Calculated properties

α-cristobalite SiO2(101) with 4.9 single silanols per nm², intact adsorbed SiPh(OMe)3, coverage 0.61 per nm² by r2SCAN on r2SCAN+rVV10 geometries -> ΔE_vac relative to the adsorbate-free surface -1.03 eV
pristine p(2×2)-reconstructed Si(100) with buckled dimers, reacted SiHCl3 (split into Cl2HSi (on Si) and Cl (on Si)), adsorbed at a surface density of 0.85 × 10¹⁴ per cm² by r2SCAN on r2SCAN+rVV10 geometries (remark: other products may be lower) -> ΔE_vac relative to the adsorbate-free surface 0.09 eV
hydroxyl-covered monoclinic HfO2(001) with a bridging OH density of 7.6 × 10¹⁴ cm⁻², adsorbed product of the step O-H* + MoO2Cl2 → O-MoO2Cl* + HCl, adsorbed at a surface density of 0.95 × 10¹⁴ per cm² by r2SCAN on r2SCAN+rVV10 geometries (remark: the product may have lower forms) -> ΔE_vac relative to the adsorbate-free surface 0.62 eV
amorphous Al2O3 with 7.2 OH per nm², intact adsorbed SiF4, coverage 0.90 per nm² by r2SCAN on r2SCAN+rVV10 geometries (remark: one small patch, and a learned potential made the glass; the surface is metastable, as it has a lower form; a bond of the surface opens) -> ΔE_vac relative to the adsorbate-free surface 0.40 eV
clean amorphous InGaZnO4, reacted EtSH (split into C2H5S (on Zn) and H (on O)), adsorbed at a surface density of 0.86 × 10¹⁴ per cm² by r2SCAN on r2SCAN+rVV10 geometries (remark: one small patch, and a learned potential made the glass; other products may be lower) -> ΔE_vac relative to the adsorbate-free surface -0.89 eV
Si3N4(0001) (β phase, NH2: 6.0 nm⁻², NH: 6.0 nm⁻²), adsorbed product of the step N-H* + Hf(NEtMe)4 → N-Hf(NEtMe)3* + HNEtMe, adsorbed at a surface density of 0.67 × 10¹⁴ per cm² by r2SCAN on r2SCAN+rVV10 geometries (remark: the product may have lower forms) -> ΔE_vac relative to the adsorbate-free surface 0.52 eV
AlN(0001) with three NH2 and one NH3 per four outermost Al atoms, one on each, intact adsorbed HfCl4, adsorbed at a surface density of 1.00 × 10¹⁴ per cm² by r2SCAN on r2SCAN+rVV10 geometries (remark: the slab has an unscreened polarization field) -> ΔE_vac relative to the adsorbate-free surface 2.83 eV